Formula & Symmetry & System & Functional & Result \\
\hline
(111)-oriented orthorhombic La₃CS₂ surface & Fddd, orthorhombic & LaS-terminated, with S beneath & r²SCAN & outward relaxation of surface S atoms relative to the slab center -0.09 Å; outward relaxation of surface La atoms relative to the slab center -0.33 Å \\
β-silicon nitride & P6₃/m, hexagonal & Ta interstitial & HSE & E(3+/2+) - E_VBM 0.65 eV; E_CBM - E(3+/2+) 5.12 eV; E(2+/+) - E_VBM 3.10 eV; E_CBM - E(2+/+) 2.67 eV; E(+/0) - E_VBM 3.73 eV; E_CBM - E(+/0) 2.03 eV \\